RhO(hfac) on Rh(111), hfac: hexafluoroacetylacetonate; rev-vdW-DF2; shortest Rh-Rh bond length at the adsorbate/surface interface 2.53 Å; d_min(O–Rh), adsorbate O to surface Rh 2.02 Å; d_min(C–Rh), adsorbate C to surface Rh 2.17 Å; longest rhodium-oxygen bond length in the adsorbate 2.10 Å; longest oxygen-carbon bond length in the adsorbate 1.39 Å; maximum C-C bond length within the adsorbate 1.55 Å